Calculated properties

crystal	symmetry	case	theory	result	measured
Au3Cu3Ge2Li4	Cm	-	PET-MAD-S 1.6 (machine-learned potential)	lowest optical phonon frequency at Γ (imaginary shown as negative) 17.73 cm^-1	-
Ge2STe	Cm	-2% biaxial strain in the (100) plane	PBEsol	lattice constant a 7.262 Å; lattice constant b 3.902 Å; lattice constant c 6.664 Å; density 5.657 g/cm3; mean NN distance 2.570 Å; minimum first-shell distance around Ge 2.484 Å	-
AlRe2Zn	P4/mmm	-	PBEsol	ΔEf 0.25 eV atom⁻¹	-
wurtzite InN	P63mc	-0.5% uniaxial strain along [0001]	HSEsol	computed E_gap 0.71 eV	unstrained InN (wurtzite, P63mc): band gap = 0.69 eV (298 K)
MnCr2O4	I41md	-	PBE	effective mass of electrons 1.21 mₑ	-
CoMgO2	Pmmm	-	PET-OMat-S (machine-learned potential)	B0 154 GPa	-
2H-CuAlO2	P63/mmc	-	HSE06	computed minimum direct band gap 3.947 eV	-
GaInMgO4	R3m	-	PBE	volume per atom 12.1 Å^3/atom	-
Mg3CdZn2Te6	Pm	-	PBE	volume per atom 33.1 Å^3/atom	-
HfZr2CrF12	R-3m	-	PBEsol	volume per atom 17.9 Å^3/atom	-
MoN2Zr	P-6m2	(0001)-plane biaxial strain: +1.5%	r2SCAN+rVV10	computed E_gap 0.00 eV	-
BaO3Ti	Amm2	+1.5% strain applied along the [001] axis	PBEsol	longest O bond length in the first coordination shell 1.980 Å; average transverse strain -0.185 %	-
Hg2STe	R-3m	-	LDA	density of states within about 0.2 eV of the Fermi energy 0.540 states/eV per atom; mean carrier speed at the Fermi energy 6.057 10⁵ m/s	-
Ru6GaSn	P-6m2	-	revPBE	density of states within about 0.2 eV of the Fermi energy 1.333 states/eV per atom; spin polarisation near the Fermi level 2.94 %; maximum atom-resolved spin moment 0.350 μ_B	-
Al2N4ScY	Pmm2	-2.25% biaxial (100) strain at constant perpendicular cell length	PBE	mean NN distance 2.091 Å; minimum first-shell distance around Al 2.016 Å; longest Al bond length in the first coordination shell 2.251 Å	-
Ag2Y	P6/mmm	fixed YGa2 cell	PBEsol	computed E_gap 0.00 eV	-